Computed values

DFT (r2SCAN) predicts that ordered Zn0.2Hg0.8Se (I-4m2) has an E_f of -0.36 eV atom⁻¹. PET-MAD-S 1.6 (machine-learned potential) gives Ag2Zn3 (R-3m) a volume of 15.3 Å³ per atom. DFT (r2SCAN) gives CaMg2Ag2 (I4/mmm) (+2% biaxial strain in the (100) plane) a volume of 23.5 Å³ per atom. DFT (r2SCAN) gives GaB3As2PSb (Cm) an E_f of 0.07 eV atom⁻¹.